Simulation summary

We ran r2SCAN+rVV10 on zirconium-site silver (AgZr) (6-fold site) in hexagonal zirconium monoxide (1 in 18) and found that its substitution energy E$_{sub}$ is 5.03 eV.

When tellurium-site bismuth (BiTe) (site 1 of 2) in Pt$_5$S$_2$Se$_6$Te$_2$ [P1, triclinic] (1 in 4) is calculated with rVV10, the substitution energy E$_{sub}$ is 0.15 eV.

We ran HSE06 on Y substituting for Ca (site 2 of 2) in CaPd3Si2 [Imm2] (1 in 6) and found that its substitution energy E$_{sub}$ is -0.16 eV.

When platinum-site aluminum (AlPt) (11-fold site) in Pt$_2$Si (diplatinum silicide) [P31m, trigonal] (1 in 18) is calculated with PBEsol (remark: doubtful: the cell's symmetry or starting geometry may have kept it from a lower structure), the substitution energy E$_{sub}$ is 0.04 eV.

We ran PBEsol on zinc-site silicon (SiZn) in perovskite zinc metagermanate [Pnma, orthorhombic] (1 in 8) and found that its substitution energy E$_{sub}$ is 1.65 eV.

When selenium-site iodine (ISe) in CdSeTe$_5$Zn$_5$ [P3m1, trigonal] (1 in 4) is calculated with PET-OMat-S (machine-learned potential), the substitution energy E$_{sub}$ is 0.81 eV.

When tin-site cadmium (CdSn) (next to 2 Ag, 1 Au and 3 Pd) in AgAu$_2$Pd$_3$Sn$_6$ [C2/m, monoclinic] (1 in 18) is calculated with r2SCAN, the substitution energy E$_{sub}$ is 0.13 eV.

We ran HSE06 on indium-site mercury (HgIn) (site 1 of 2) in CuIn$_3$Pd$_{12}$ [P4/mmm, tetragonal] (1 in 6) and found that its substitution energy E$_{sub}$ is 1.38 eV.